TlInCr2O8 in #164 was studied in r²SCAN shifted to the HSE06 gap, where its index of refraction at 589 nm for light polarized perpendicular to the c-axis equals 2.12 and its refractive index along the c axis at 589 nm equals 2.13.
Li2Y2PaS6 in #12 was studied in r²SCAN shifted to the HSE06 gap, where its n(589 nm) nearly ⊥ ab equals 2.20, its refractive index at 589 nm for light polarized at 4° to a equals 2.59 and its refractive index along the b axis at 589 nm equals 2.59.
YMnInS3 in #63 was studied in r²SCAN shifted to the HSE06 gap, where its index of refraction along a at a wavelength of 589 nm equals 2.86, its refractive index along the b axis at 589 nm equals 2.75 and its refractive index along the c axis at 589 nm equals 2.81.
Within r²SCAN+U shifted to the HSE06 gap, FeSb(P2O7)2 in #33 is found to have an index of refraction along a at a wavelength of 589 nm of 1.70, a refractive index along the b axis at 589 nm of 1.71 and a refractive index along the c axis at 589 nm of 1.71.